Calculated properties

* cubic zinc-blende GaN with 4.17% of the cations substituted by In, σ = 0, single SQS configuration, Ga46In2N48: r²SCAN (remark: not checked against measurements) E − Ewz 14.3 meV per formula unit
* bare AlN(10-10) surface, C atom (in C3H9Si; bonded to 3 H and Si, and to Al of the surface) of reacted SiMe4 (split into C3H9Si (on Al and N) and CH3 (on Al)), adsorbed at a surface density of 1.08 × 10¹⁴ per cm²: r2SCAN+rVV10 (remark: other products may be lower) C–H bond length 1.10 Å, C–Si bond length 1.94 Å, C(adsorbate)-Al(surface) bond distance 2.32 Å, height relative to the topmost heavy atom of the surface before adsorption 2.1 Å
* gaseous BCl(OH2), name: aquachloroboron: ωB97M-V//ωB97X-D3(BJ) (remark: the ion is at best metastable) ΔE for anion relaxation from the neutral equilibrium structure -0.20 eV
* GaN in the NaCl (B1) structure containing 2.08% boron on the metal sites, σ = 0, single SQS configuration, Ga47BN48: PBEsol (remark: the same calculation in r2SCAN+rVV10 missed its lab check) E − Ewz 855.0 meV per formula unit
* CuCl2(001) surface, reaction Cu(hfac)2* → Cu vacancy + Cu(hfac)2(g) at a top Cu atom (originally bonded to 4 Cl), 1.67 nm² surface cell: RPBE//r2SCAN+rVV10 (remark: not checked against measurements; a lower magnetic state may exist; its electronic state is in doubt) E_des of the etch product -1.06 eV
* ZnInGaO4 (R3m, #160), substitutional aluminum on the indium site (Al_In), ordered supercell, charge state 0, isotropic average: PBEsol (partly with r2SCAN force constants) + T-matrix and Boltzmann transport (remark: the same calculation in r2SCAN missed its lab check; the real, disordered material conducts heat much less well) lattice contribution to the thermal conductivity at room temperature with 1 × 10¹⁷ defects per cm³ 23.2 W m⁻¹ K⁻¹, lattice component of the thermal conductivity at room temperature with 1 × 10¹⁸ defects per cm³ 23.2 W m⁻¹ K⁻¹, lattice thermal conductivity at room temperature for a defect concentration of 1 × 10¹⁹ cm⁻³ 23.0 W m⁻¹ K⁻¹, lattice thermal conductivity at room temperature for a defect concentration of 1 × 10²⁰ cm⁻³ 21.5 W m⁻¹ K⁻¹, κL at room temperature with 1 × 10²¹ defects/cm³ 15.1 W m⁻¹ K⁻¹
* MoSi2 (I4/mmm, #139), substitutional copper on the molybdenum site (Cu_Mo): RPBE (remark: not checked against measurements) ΔEf relative to the most stable Cu site (Mo-rich limit set by E_f = 0 for a native defect) 5.15 eV, ΔEf relative to the most stable Cu site (Si-rich limit set by E_f = 0 for a native defect) 0.00 eV, formation energy relative to the most stable Cu site, at the midpoint of the chemical potential range 1.14 eV
* alpha-quartz SiO2 (P3221), C on Si's site next to interstitial K, charge +1, C1 symmetry, local vibrational mode: the 4th highest of 4, in a phonon gap: r²SCAN (remark: its lab check passed, but had no case like this; may depend on the cell's size and k-points) harmonic vibrational frequency 917 cm⁻¹, vibrational frequency in the harmonic approximation with the defect's C labelled as ¹³C rather than ¹²C 911 cm⁻¹
* gaseous GeH2(NH3)⁺, doublet, cation of: amminedihydridogermanium: ωB97X-D3(BJ) Ge–H distance (center to ligand) 1.531 Å, Ge–N interatomic distance 2.028 Å, θ(H–Ge–H) 118 degrees, H–Ge–N interatomic angle 100 degrees
* Si–N bond cleavage in Si(CH2SiH3)(OH)2-NHSiH3 (a cluster model of SiCN) by F⁻ in aqueous solution, 3 added explicit waters, c(etchant) = 1 mol/L, along the associative path: r2SCAN-D4/SMD//B3LYP-D4 (remark: this method missed its lab check; ωB97M-V's Si-N barriers are far below those from measured etch rates) effective activation Gibbs energy at 25 °C (maximum rise above the lowest preceding minimum, reactants included) 64.0 kJ mol⁻¹, per-bond log10 TST rate (rate in s⁻¹) for 1 M etchant at T = 25 °C 1.6
* Ta (Im-3m, #229), tensile axis ∥ [100], all other σij = 0: r²SCAN true stress in tension at 1% strain 1.37 GPa, true stress in tension at 2.5% strain 3.46 GPa, true stress in tension at 5% strain 6.77 GPa, true stress in tension at 7.5% strain 9.11 GPa, true stress in tension at 10% strain 11.1 GPa, true stress in tension at 12.5% strain 12.6 GPa
* TiF4 on H-terminated Si0.5Ge0.5(100)-(2×1), with one H per dimer atom, molecular adsorption, coverage 0.82 nm⁻²: r2SCAN+rVV10 (remark: one random arrangement of the alloy) Bader net charge on the adsorbed molecule or its fragments -0.08 e, vacuum level shift upon adsorption 0.25 eV
* gaseous ZrCl3(O2CH)⁺, doublet, cation of: trichloro(formato)zirconium: ωB97X-D3(BJ) q_Hirshfeld(Zr) 0.85 e, least positive chlorine partial atomic charge (Hirshfeld) -0.04 e, highest Hirshfeld charge on any Cl atom 0.09 e, Hirshfeld charge on the formato ligand 0.00 e, Hirshfeld spin population on the Zr atom 0.00, lowest integrated spin density on a single Cl atom (Hirshfeld partitioning) 0.00
* Wulff shape of antipolar orthorhombic (Pbca) ZrO2, long axis a, with water at a chemical potential of -1.5 eV from a free molecule's energy at 0 K, built from the faces (001), (010), (011), (100), (201), (210), (211): r2SCAN+rVV10 (remark: not checked against measurements) area share of the (211) faces 55 %, area share of the (100) faces 7 %, area share of the (001) faces 11 %, area share of the (010) faces 13 %, area share of the (011) faces 6 %, area share of the (201) faces 9 %
* Si-substituted HfO2 (monoclinic, P21/c) with a Si cation fraction of 12.5%, σ = 0, single SQS configuration, Hf28Si4O64: r2SCAN+rVV10 (remark: not checked against measurements; the monoclinic phase is strongly distorted) computed band-gap energy (counting any defect levels) 4.71 eV
* clean (111) surface of copper, reaction Hf(NMe2)4 → Hf(NMe2)3* + NMe2* (Hf(NMe2)4 = tetrakis(dimethylamido)hafnium) at a full inhibitor layer of (dimethylamino)dimethyl(octyl)silane (bound by SiMe2(nOct)(NMe2) → SiC12H28N* + ½ H2; 1.3 per nm²), 1.48 nm² supercell: r2SCAN+rVV10 (remark: an unconfirmed saddle; the inhibitors move aside, over an unknown barrier) qB(reacting Hf, TS) from Bader charge analysis 2.28 e, qB(reacting N, TS) from Bader charge analysis -1.15 e